Calculated properties

PET-MAD (a learned potential) predicts that the Cu Σ17(223) GB (configuration 2) with S substituting for Cu at the compressed site has a segregation energy per defect of -0.0745 eV, a boundary energy of 0.856 J/m² and an excess volume of 0.799 Å.